- Pca21-phase HfO<sub>2</sub> with Mo on 6.25% and vacancies on 3.12% of the cation sites, the vacancies compensating the dopant charge, zero stress, one Hf<sub>29</sub>Mo<sub>2</sub>O<sub>64</sub> SQS supercell, coherent switching, oxygen moving across the cation planes, Pbcm pathway: r2SCAN+rVV10 (remark: not checked against measurements) energy barrier to polarisation reversal, ΔE<sub>b</sub> 154.0 meV per formula unit, ΔE between final and initial polarization states, E<sub>final</sub> − E<sub>initial</sub>, with dopants kept on their original sites 4.3 meV per formula unit, spontaneous polarization P<sub>s</sub> (half the switched charge along c) 68.5 μC/cm2
- rhombohedral LiNbO<sub>3</sub> (R3c, No. 161), H interstitial defect: r2SCAN with HSE06 band edges + a polaron self-interaction correction (remark: a lower state may be missing; a charge may not be stable; not checked against measurements) zero-phonon line for hole capture in charge state 0 4.32 eV, reorganization energy for hole capture by the q = 0 defect 0.66 eV, average vibrational quantum for hole capture by a center of charge 0 84 meV, lower bound on the Huang–Rhys factor S for hole capture in charge state 0 7.9, classical barrier for nonradiative hole capture in charge state 0 5.02 eV, emission FWHM at 300 K for hole capture in charge state 0 0.58 eV